Simulation summary

Q: What does LDA give for a (110)-oriented surface of rock-salt NbC (14.3 Å film) (remark: doubtful: it includes the strain energy of another functional's geometry)?
A: The surface formation energy is 3.4 J/m².
In the lab, NbC (Fm-3m) shows a mean surface energy of 2.35 J/m².

Q: What does MACE-MPA-0 (machine-learned potential) give for a (11-20)-oriented surface of Ti2CN in R-3m, rhombohedral (9.1 Å film)?
A: The surface formation energy is 3.1 J/m².

Task: estimate the PBE result for a (11-20)-oriented surface of CdSe in P63/mmc, hexagonal (8.1 Å film).
Answer: surface formation energy 0.1 J/m²

Task: estimate the r²SCAN+rVV10 result for a (100)-oriented surface of In4Au in C2/m, monoclinic (6.1 Å film) (remark: doubtful: it includes the strain energy of another functional's geometry).
Answer: surface formation energy 0.6 J/m²

Q: What does PBE give for the (10-10) surface of PtZnSn2 in P-3m1 (11.4 Å film)?
A: The surface formation energy is 0.6 J/m².

Q: What does PBEsol give for the (001) surface of TaP4 in C2/c (8.3 Å film)?
A: The surface formation energy is 1.2 J/m².

Q: What does PBEsol give for a (11-20)-oriented surface of GaInNAs in P3m1, trigonal (5.6 Å film)?
A: The surface formation energy is 0.7 J/m².

Q: What does LDA give for a (100)-oriented surface of RhLaGe3 in I4mm, tetragonal (6.6 Å film) (remark: doubtful: it includes the strain energy of another functional's geometry)?
A: The surface formation energy is 1.3 J/m².

Task: estimate the PBE+D3 result for a (11-20)-oriented surface of MgGeN2 in P3m1, trigonal (4.8 Å film) (remark: doubtful: it includes the strain energy of another functional's geometry).
Answer: surface formation energy 1.6 J/m²

Q: What does EAM (force field) give for a (100)-oriented surface of CuNiCo in Imm2, orthorhombic (4.9 Å film)?
A: The surface formation energy is 2.0 J/m².

Q: What does PBEsol give for a (110)-oriented surface of beta-AlPt (13.0 Å film)?
A: The surface formation energy is 1.2 J/m².

Q: What does PET-OMat-S (machine-learned potential) give for a (110)-oriented surface of CsCl-type SiRu in Pm-3m, cubic (8.2 Å film)?
A: The surface formation energy is 1.6 J/m².

Task: estimate the PBEsol result for the (010) surface of PbTe in P63/mmc (15.5 Å film).
Answer: surface formation energy 0.3 J/m²

Task: estimate the TPSS result for a (110)-oriented surface of cubic Li3Sb (4.6 Å film) (remark: doubtful: it includes the strain energy of another functional's geometry).
Answer: surface formation energy 0.5 J/m²

Task: estimate the PBEsol result for a (11-20)-oriented surface of wurtzite HgS (8.3 Å film).
Answer: surface formation energy 0.2 J/m²

Task: estimate the PBE result for a (11-20)-oriented surface of ordered Mg0.5Zn0.5Se in P3m1, trigonal (6.1 Å film) (remark: doubtful: it includes the strain energy of another functional's geometry).
Answer: surface formation energy 0.3 J/m²